TASK on r2SCAN geometries predicts that ZnTe (F-43m) with Cu on 6.25% of the Zn sites (1.1×10²¹ cm⁻³) (periodic array of neutral dopants, at the undoped r2SCAN+rVV10 lattice, no spin-orbit coupling) (remark: the same calculation in HSE06 missed its lab check) has a Burstein–Moss shift of the undoped host at the same hole concentration in the rigid-band approximation of 0.452 eV, a rigid-band optical mass of the undoped host at the same hole density of 0.537 m₀ and an unscreened plasma energy E_p for an equal density of holes in the frozen band structure of the undoped crystal of 1.69 eV.

TASK on r2SCAN geometries gives CdTe (F-43m) at a substitutional Al doping level of 2.3×10²⁰ cm⁻³ (Cd-site dopant fraction x = 1.56%) (ordered neutral dopants, r2SCAN+rVV10 lattice parameters of the pristine host, spin-orbit coupling neglected) (remark: the same calculation in HSE06 missed its lab check) a Moss–Burstein shift from rigid-band filling of the pure host to the same electron concentration of 0.731 eV, a rigid-band electron optical effective mass of the undoped host at equal carrier density of 0.298 m₀ and a ħω_p (unscreened, undoped host in the RBA, equal electron density) of 1.02 eV.

HSE06 on r2SCAN geometries gives CdTe (F-43m) at a substitutional P doping level of 9.0×10²⁰ cm⁻³ (Te-site dopant fraction x = 6.25%) (ordered neutral dopants, r2SCAN+rVV10 lattice parameters of the pristine host, spin-orbit coupling neglected) (remark: this method missed its lab check) a Burstein–Moss shift of the undoped host at the same hole concentration in the rigid-band approximation of 0.392 eV, a rigid-band optical mass of the undoped host at the same hole density of 0.616 m₀ and an unscreened plasma energy E_p for an equal density of holes in the frozen band structure of the undoped crystal of 1.42 eV.

r2SCAN predicts that GaAlAs2:Mg (P-4m2, [Mg] = 3.4×10²⁰ cm⁻³, 3.12% of Ga sites) (ordered-alloy model without spin-orbit coupling, periodic arrangement of neutral dopant atoms, undoped bulk r2SCAN cell dimensions) (remark: the same calculation in HSE06 missed its lab check) has an optical band gap widening of 0.168 eV, an optical m* for p-type carriers of 0.495 m₀ and an unscreened plasma frequency of 0.976 eV.

LAK on r2SCAN geometries predicts that InAs (space group F-43m) doped with Ca to 1.1×10²¹ cm⁻³ (6.25% substitution of In) (ordered neutral dopants, r2SCAN+rVV10 lattice parameters of the pristine host, spin-orbit coupling neglected) (remark: the same calculation in HSE06 missed its lab check) has a Burstein–Moss shift of the undoped host at the same hole concentration in the rigid-band approximation of 0.534 eV, a rigid-band optical mass of the undoped host at the same hole density of 0.516 m₀ and an unscreened plasma energy E_p for an equal density of holes in the frozen band structure of the undoped crystal of 1.72 eV.

HSE06 on r2SCAN geometries gives InSb (F-43m) with Si on 3.12% of the In sites (4.5×10²⁰ cm⁻³) (periodic array of neutral dopants, at the undoped r2SCAN+rVV10 lattice, no spin-orbit coupling) (remark: this method missed its lab check) a Moss–Burstein shift from rigid-band filling of the pure host to the same electron concentration of 1.046 eV, a rigid-band electron optical effective mass of the undoped host at equal carrier density of 0.177 m₀ and a ħω_p (unscreened, undoped host in the RBA, equal electron density) of 1.87 eV.

HSE06 on r2SCAN+rVV10 geometries gives Cd_In-substituted γ-InSe (R3m) at an Cd fraction of 3.12% on the In site, 5.3×10²⁰ cm⁻³ (bulk, neutral dopants in a periodic supercell, site with 3 Se and 1 In neighbors below the layer midplane (along z), pristine r2SCAN+rVV10 lattice constants, 3m site symmetry, SOC neglected) (remark: this method missed its lab check; another form is close in energy, and other methods may prefer it) an optical band gap widening of 0.543 eV, an optical m* for p-type carriers of 0.524 m₀ and an unscreened plasma frequency of 1.18 eV.